{"compound": "Ca4AsSbO", "space_group": "I4mm", "method": "PET-OMat-S+D3(BJ) (machine-learned potential)", "bulk elastic modulus [GPa]": 54}
{"compound": "monoclinic YSrO4", "space_group": "#8", "method": "r2SCAN meta-GGA", "bulk elastic modulus [GPa]": 88}
{"compound": "rhombohedral Ga3BP4", "space_group": "#160", "method": "GFN1-xTB (tight binding)", "bulk elastic modulus [GPa]": 83}
{"compound": "monoclinic NiCo7Ti4", "space_group": "#10", "method": "EAM (force field)", "bulk elastic modulus [GPa]": 157}